Computed values

According to rev-vdW-DF2 on r²SCAN+rVV10 geometries, one Ne atom in a-SiO₂ (at one cell's lowest site, centred 2.87 Å from the nearest atom of the undisturbed glass, closest contact Ne to O 2.88 Å) (remark: not checked against measurements; a learned potential made the glass) has a dissolution energy (referenced to the free gas, negative if favorable) of -0.08 eV.
According to RPBE//rev-vdW-DF2, the reaction Ru(cymene)(tmm)* → Ru(cymene)* + tmm* on Ru(0001) precovered with 10.1 H per nm² (1.59 nm² cell, cymene: p-cymene, tmm: trimethylenemethane) (remark: the search may have missed a lower arrangement of the layer; the path may rise further; any barrier to entering the layer is left out; only an estimate, as no saddle converged; the top lies below the separated reactants or products) has a saddle-point energy with respect to the gaseous reactant of 0.59 eV.
According to transition-state theory with Eckart tunneling on PBE0-D3(BJ)//ωB97X-D3(BJ), Ru(tmm)(CO)₂ + NH₃ → RuH(NH₂)(tmm)(CO)₂ (oxidative addition, gas phase) (tmm: trimethylenemethane) (remark: the same calculation in ωB97M-V missed its lab check on rates; may be far slower at low pressure; the pair may be trapped as a complex) has a log10 of the bimolecular rate constant in cm³/(molecule·s) at 100 °C (high-pressure limit) of -26.8, a log10 of the bimolecular rate constant in cm³/(molecule·s) at 200 °C (high-pressure limit) of -24.0, a log10 of the bimolecular rate constant in cm³/(molecule·s) at 300 °C (high-pressure limit) of -22.1 and a log10 of the bimolecular rate constant in cm³/(molecule·s) at 400 °C (high-pressure limit) of -20.8.
According to DFT (r2SCAN), wurtzite Al₀.₇₅Sc₀.₂₅N co-doped with Ca (8.33% of cation sites) and Hf (8.33% of cation sites) (stress-free, one quasi-random Al28Sc12Hf4Ca4N48 cell) (remark: not checked against measurements) has a unit-cell edge length a of 3.335 Å and a lattice constant c of 5.041 Å.
According to B3LYP-D4/C-PCM, the second transition state in the aqueous cleavage of the Si-Si bond of SiH(SiH3)(OH)-SiH3 (a cluster model of silicon) by acid hydrolysis with H3O⁺ (3 further explicit waters, etchant at 1 mol/L, associative path; at this point: Si-Si breaks and 2 H transfers) has a length of the Si–Si bond to the leaving group of 3.091 Å and a magnitude of the imaginary vibrational frequency of 130 1/cm.
According to hybrid DFT (HSE06), wurtzite ZnO with Li on 16.7% of the cation sites and Sc on 16.7% of the cation sites (stress-free, one quasi-random Zn32Li8Sc8O48 cell, single domain) (remark: not checked against measurements) has a piezoelectric stress coefficient e33 of 2.30 C/m², a piezoelectric stress coefficient e31 of -0.46 C/m², a piezoelectric stress coefficient e15 of -0.34 C/m² and an e31,f of -2.27 C/m².
At the ωB97M-V/C-PCM//B3LYP-D4 level, the aqueous cleavage of the Si-O bond of Si(OH)3-OB(OH)2 (a cluster model of borosilicate glass) by HF (3 further explicit waters, etchant at 1 mol/L, associative path) (remark: this method missed its lab check; the change with temperature is unreliable) shows a log10 k (Eyring, per bond, k in s⁻¹, 80 °C, 1 M etchant) of 1.3.
According to HSE06 ΔSCF on r²SCAN+rVV10 geometries, a surface Zr atom (bonded to 6 O, and to Cl of the adsorbate; 1.5 Å below the adsorbate-free surface's top heavy atom; one of 2 alike) beside the adsorbed product of the step O-H* + HfCl4 → O-HfCl3* + HCl on hydroxylated (1̄11) face of monoclinic-phase ZrO₂ bearing 4.5 bridging OH groups per square nanometer (coverage 0.75 per nm²) (remark: its lab check passed, but had no case like this; the product may have lower forms; less sure for a transition metal in a compound) has a Zr 3d5/2 BE shift from the substrate signal of -0.14 eV.